Fe2Co3Ni3 in Pmmm was studied in PBE, where its lattice constant a equals 3.527 Å, its lattice constant b equals 3.565 Å, its lattice constant c equals 7.038 Å, its density equals 8.717 g/cm³, its mean distance to the nearest neighbour equals 2.486 Å and its shortest distance from Fe to its first shell of neighbours equals 2.485 Å. Al2InGaO6 in R3 (-0.8% [11-20] uniaxial strain) was studied in PBEsol, where its lattice constant a equals 5.023 Å, its lattice constant c equals 13.36 Å, its density equals 5.739 g/cm³, its mean distance to the nearest neighbour equals 1.906 Å, its shortest distance from In to its first shell of neighbours equals 2.068 Å and its longest distance from In to its first shell of neighbours equals 2.296 Å. SnGe3SSe3 in Pm (+1.2% [010] uniaxial strain) was studied in rev-vdW-DF2, where its lattice constant a equals 4.379 Å, its lattice constant b equals 3.952 Å, its lattice constant c equals 11.05 Å, its density equals 5.258 g/cm³, its mean distance to the nearest neighbour equals 2.565 Å and its shortest distance from Ge to its first shell of neighbours equals 2.407 Å. Within LDA, Ga2AlN3 in P3m1 (+1.2% [11-20] uniaxial strain) is found to have a lattice constant a of 3.130 Å, a lattice constant c of 15.21 Å, a density of 5.320 g/cm³, a mean distance to the nearest neighbour of 1.904 Å, a shortest distance from Ga to its first shell of neighbours of 1.919 Å and a longest distance from Ga to its first shell of neighbours of 1.943 Å. Within PBE+D3(BJ), ordered Hg3P0.5Sb0.5 in P-6m2 is found to have a lattice constant a of 6.122 Å, a lattice constant c of 5.756 Å, a density of 12.05 g/cm³ and a mean distance to the nearest neighbour of 3.041 Å. CaPb2Zr3O9 in Amm2 (-2% [010] uniaxial strain) was studied in PBEsol, where its lattice constant a equals 12.36 Å, its lattice constant b equals 5.702 Å, its lattice constant c equals 6.055 Å, its density equals 6.788 g/cm³, its mean distance to the nearest neighbour equals 2.080 Å and its shortest distance from Pb to its first shell of neighbours equals 2.344 Å. In experiments on unstrained CrFeO3 (R-3c), the density is 5 g/cm³. CrFeO3 in R-3 (-2.4% [0001] uniaxial strain) was studied in PBE, where its lattice constant a equals 5.064 Å, its lattice constant c equals 13.39 Å, its density equals 5.220 g/cm³, its mean distance to the nearest neighbour equals 1.939 Å, its shortest distance from O to its first shell of neighbours equals 1.936 Å and its longest distance from O to its first shell of neighbours equals 2.222 Å. Within LDA, SrTiO2Se in Pmm2 (at 5 GPa) is found to have a lattice constant a of 3.814 Å, a lattice constant b of 4.744 Å, a lattice constant c of 4.306 Å, a density of 5.253 g/cm³, a mean distance to the nearest neighbour of 2.136 Å and a shortest distance from O to its first shell of neighbours of 1.732 Å. Within PBEsol, Mn2FeNi9 in Cmmm (-2% biaxial strain in the (001) plane) is found to have a lattice constant a of 4.849 Å, a lattice constant b of 14.56 Å, a lattice constant c of 3.584 Å, a density of 9.110 g/cm³, a mean distance to the nearest neighbour of 2.413 Å and a shortest distance from Ni to its first shell of neighbours of 2.404 Å. When Y2O3 (cubic, Ia-3) is measured, the density is 5.03 g/cm³ (X-ray density). Within LDA, hexagonal Y2O3 in P-3m1 is found to have a lattice constant a of 3.613 Å, a lattice constant c of 5.707 Å, a density of 5.812 g/cm³ and a mean distance to the nearest neighbour of 2.241 Å. Within PBEsol, ordered Cd0.25Zn0.75Te in P-43m is found to have a lattice constant a of 6.175 Å, a density of 5.776 g/cm³ and a mean distance to the nearest neighbour of 2.658 Å. Within PBEsol, BaCuZrO4 in I4mm (at 8 GPa) is found to have a lattice constant a of 3.748 Å, a lattice constant c of 12.61 Å, a density of 6.677 g/cm³ and a mean distance to the nearest neighbour of 2.062 Å.